Simulation summary

NZr (No. 225), He bound to the Zr vacancy | r2SCAN+rVV10 on rescaled r2SCAN geometries (remark: not checked against measurements) | log10 of the vacancy concentration per host atom required to trap 50% of the He at 100 °C -46.5 | log10 of the vacancy concentration per host atom required to trap 50% of the He at 400 °C -26.0 | log10 of the vacancy concentration per host atom required to trap 50% of the He at 800 °C -16.5
AlTi (No. 123), He bound to the Ti vacancy | PBEsol on rescaled r2SCAN geometries (remark: not checked against measurements; run without spin, though r2SCAN would give the crystal moments) | log10 of the vacancy concentration per host atom required to trap 50% of the He at 100 °C -31.2 | log10 of the vacancy concentration per host atom required to trap 50% of the He at 400 °C -17.4 | log10 of the vacancy concentration per host atom required to trap 50% of the He at 800 °C -10.9
Al₃Ti (No. 139), He bound to the Al vacancy, the lowest of the inequivalent Al sites | PBEsol on rescaled r2SCAN geometries (remark: not checked against measurements) | log10 of the vacancy concentration per host atom required to trap 50% of the He at 100 °C -33.0 | log10 of the vacancy concentration per host atom required to trap 50% of the He at 400 °C -18.7 | log10 of the vacancy concentration per host atom required to trap 50% of the He at 800 °C -12.1
OsAl (Pm-3m), He trapped at a vacancy of Al | r2SCAN+rVV10 on rescaled r2SCAN geometries (remark: not checked against measurements; the lone vacancy reconstructs, with one Os atom moved from its own site to a site of Al) | log10 of the vacancy concentration per host atom required to trap 50% of the He at 100 °C -44.5 | log10 of the vacancy concentration per host atom required to trap 50% of the He at 400 °C -24.6 | log10 of the vacancy concentration per host atom required to trap 50% of the He at 800 °C -15.4